{"formula": "Ru(0001) bearing 4.0 terrace F per nm²", "case": "etch step *RuO + *F → RuOF(g) (the Ru is an adatom, and takes F from the terrace), cell area 1.01 nm²", "xc": "RPBE//r2SCAN+rVV10", "remark": "not checked against measurements; a structure isn't fully relaxed", "reaction energy (to the adsorbed product in its lowest form found) [eV]": -0.58}
{"formula": "elementary step MoOF₂* + * → MoOF* + F* on Mo(321)", "xc": "optB88-vdW//rev-vdW-DF2", "remark": "this method puts whole depositions too far uphill", "reaction energy (each species adsorbed separately) [eV]": -0.73}
{"formula": "amorphous SiO₂ with 4.1 OH per 100 Å² of surface", "case": "reaction O-[C3H9Si]* + Ru(EtCp)2 → O-Ru(EtCp)* + [C3H9Si]EtCp (Ru(EtCp)2 = bis(ethylcyclopentadienyl)ruthenium) at a full inhibitor layer of (dimethylamino)trimethylsilane (bound by SiMe3(NMe2) + H* → SiC3H9* + C2H7N; 2.8 per nm²), less one molecule per cell,, supercell area of 1.45 nm²", "xc": "HSE06-D3(BJ)//r2SCAN+rVV10", "remark": "not checked against measurements; one patch of a glass that a learned potential made; the separated products may be too high; the slab has a lower form", "reaction energy (from the separated reactants to the separated products) [eV]": 3.88}